Computed values

Au4 Ir3 La8 Pd1 (R-3m) by DFT-PBEsol → D(E) averaged from about 0.4 eV below to about 0.4 eV above EF 0.546 states/eV per atom
Rh5 W3 (Amm2), Re_{W} (site 1 of 3), 1 in every 12 substituted by DFT (r2SCAN) → D(E) averaged from about 0.4 eV below to about 0.4 eV above EF 0.726 states/eV per atom
Al7 Cu2 Ni1 Pt2 (Cm), Au_{Cu} (next to 8 Al), x_Au = 12.5% by DFT (r2SCAN) → D(E) averaged from about 0.4 eV below to about 0.4 eV above EF 0.390 states/eV per atom
As3 Bi4 (R-3m) by DFT (LDA) (remark: doubtful) → D(E) averaged from about 0.4 eV below to about 0.4 eV above EF 0.496 states/eV per atom
Zr2Ir2Cu2AlGa (P-4m2) by DFT (r2SCAN) → D(E) averaged from about 0.4 eV below to about 0.4 eV above EF 0.586 states/eV per atom, formation energy referenced to the F-43m phases of ZrIrCuAl and ZrIrCuGa -1.281 meV atom⁻¹
Al5 In1 Sc6 (C2/m) by DFT (LDA) → D(E) averaged from about 0.4 eV below to about 0.4 eV above EF 0.579 states/eV per atom
TiPtSi (P63mc), neutral Pt-on-Si antisite, 36-atom cell by DFT (r2SCAN) → D(E) averaged from about 0.4 eV below to about 0.4 eV above EF 0.412 states/eV per atom
La2PdZn (P21/m), Ga substituting for Zn, 1 in 8 by HISS → D(E) averaged from about 0.4 eV below to about 0.4 eV above EF 0.699 states/eV per atom
Ir1 Sr2 Zn1 (R3m), La_{Sr} (site 1 of 2), 1 in every 14 substituted by r2SCAN+SOC → D(E) averaged from about 0.4 eV below to about 0.4 eV above EF 0.599 states/eV per atom
Au3 In5 Sn1 (P3m1) by DFT-PBEsol → D(E) averaged from about 0.4 eV below to about 0.4 eV above EF 0.338 states/eV per atom
Pt9ZnSn2 (P4/mmm) by DFT (r2SCAN) → D(E) averaged from about 0.4 eV below to about 0.4 eV above EF 0.528 states/eV per atom
Ga2 La5 Sn1 (I4/mcm), neutral La_{Ga}, 32-atom supercell by DFT-PBEsol → D(E) averaged from about 0.4 eV below to about 0.4 eV above EF 1.143 states/eV per atom